First-principles data

compound  space group  functional  remark  result
La$_{3}$WN$_{5}$  No. 140  r2SCAN+rVV10  -  ΔE$_{f}$ -1.50 eV per atom
NbO2(ClO2)  C2  r2SCAN+rVV10  without LO-TO splitting  maximum zone-center phonon frequency (no LO-TO splitting) 837 cm^-1